Calculated properties

* Ca2VO3 (P-3m1), transition: Néel: HSE06 fit to orders Curie-Weiss temperature from HSE06 energy mapping -595 K
* tetragonal AgZn2GaS4 (I-42m), (102) slab: r²SCAN VBM depth below vacuum 6.0 eV
* monoclinic Li4Fe3Cr3Sb2O16 (Cm): r²SCAN+U (remark: the magnetic order is undecided) highest magnetic moment on any atom 3.94 μ_B, saturation magnetisation μ_0M_s 0.32 T, energy gain of the FM state over the most stable alternative spin configuration -37 meV per magnetic atom
* cubic Y12Ni6Pb (Im-3), element: Ni: r²SCAN, initial state alone average nickel 2p3/2 XPS binding energy (initial-state estimate) 852.62 eV, initial-state ΔE_B of Ni 2p3/2 (max − min over sites) 0.00 eV